Computed values

| compound | space group | system | functional | remark | energy to exchange two nearby atoms [eV] |
|---|---|---|---|---|---|
| Zn23Y6 | No. 225 | Y_Zn–Zn_Y double antisite, charge: 0 | r2SCAN | - | 2.04 |
| SmNaTe2 | No. 166 | Na_Sm–Sm_Na double antisite, charge: 0 | r²SCAN+rVV10 | - | 0.86 |
| La3B2N5 | No. 14 | B_La–La_B double antisite, charge: 0 | r2SCAN | ends as another defect, in which an exchanged atom lies far from the site that it was given | 6.74 |
| L12 AlNi3 | - | Al_Ni–Ni_Al double antisite, charge: 0 | r2SCAN | - | 1.09 |
| brownmillerite Al2Ca2O5 | - | Al_Ca–Ca_Al double antisite, charge: 0 | r2SCAN | - | 3.57 |
| MgP2O6 | No. 15 | O_P–P_O double antisite, charge: 0 | r2SCAN | ends as another defect, in which an exchanged atom lies far from the site that it was given | 10.66 |
| ordered In0.5Ga0.5F2 | No. 15 | Ga_In–In_Ga double antisite, charge: 0 | r2SCAN | - | 0.94 |
| YBa3B9O18 | No. 176 | Ba_Y–Y_Ba double antisite, charge: 0 | r2SCAN | - | 2.30 |
| InMn2AgTe4 | No. 121 | In_Mn–Mn_In double antisite, charge: 0 | r²SCAN+rVV10 | - | 0.26 |
| Nb2ScO6 | No. 14 | Nb_Sc–Sc_Nb double antisite, charge: 0 | r2SCAN | - | -0.27 |
| CaZn2Si2O7·H2O | No. 41 | Ca_Zn–Zn_Ca double antisite, charge: 0 | r2SCAN | - | 2.09 |
| Nb3Sb | No. 223 | Nb_Sb–Sb_Nb double antisite, charge: 0 | r2SCAN | - | 2.92 |
| Ni2SiO4 | No. 62 | Ni_Si–Si_Ni double antisite, charge: 0 | r²SCAN+U | - | 3.17 |
| SnEuP | No. 129 | Eu_Sn–Sn_Eu double antisite, charge: 0 | r²SCAN+rVV10 | - | 2.63 |
| ordered Hf0.5Zr0.5Au | No. 99 | Hf_Zr–Zr_Hf double antisite, charge: 0 | r2SCAN | - | 0.00 |
| ordered Mg0.75Zn0.25O | No. 8 | Mg_Zn–Zn_Mg double antisite, charge: 0 | r2SCAN | - | 0.00 |
| CaMgSi | Pnma | Ca and Mg on each other's sites, charge: 0 | r2SCAN | - | 1.31 |
| V2ZnO4 | No. 88 | paired V-on-Zn and Zn-on-V antisites, charge: 0 | r²SCAN+U | - | 1.21 |
| InCuY | No. 189 | Cu_In–In_Cu double antisite, charge: 0 | r2SCAN | - | 0.82 |
| Al6Ru | No. 63 | Al_Ru–Ru_Al double antisite, charge: 0 | r2SCAN | - | 1.60 |
| ordered AlSb0.25As0.75 | No. 215 | As_Sb–Sb_As double antisite, charge: 0 | r²SCAN+rVV10 | - | -0.17 |
| Al4P6S18 | No. 5 | P_S–S_P double antisite, charge: 0 | r²SCAN+rVV10 | - | 2.87 |
| Mo5Ge3 | No. 140 | Ge_Mo–Mo_Ge double antisite, charge: 0 | r2SCAN | - | 2.14 |
| alpha-SeO2 | - | O_Se–Se_O double antisite, charge: 0 | r²SCAN+rVV10 | ends as another defect, in which an exchanged atom lies far from the site that it was given | 4.15 |
| Sn2Mn3 | No. 62 | Mn_Sn–Sn_Mn double antisite, charge: 0 | r2SCAN | - | 1.44 |
| UCoAl4 | P-62m | Al and Co on each other's sites, charge: 0 | r2SCAN | - | 1.04 |
| SnCa2O4 | No. 55 | Ca_Sn–Sn_Ca double antisite, charge: 0 | r2SCAN | - | 2.12 |
| Al5AuTe8 | No. 111 | Al_Au–Au_Al double antisite, charge: 0 | r²SCAN+rVV10 | - | -0.07 |
| MoPt2-type Pt2V | - | paired Pt-on-V and V-on-Pt antisites, charge: 0 | r2SCAN | - | 1.21 |
| BaNi2Si2 | Cmcm | Ni and Si on each other's sites, charge: 0 | r2SCAN | - | 2.38 |
| InZn2AgTe4 | No. 121 | In_Zn–Zn_In double antisite, charge: 0 | r²SCAN+rVV10 | - | 0.17 |
| Cu3Au-type Ir3Zr | - | Ir_Zr–Zr_Ir double antisite, charge: 0 | r2SCAN | - | 3.30 |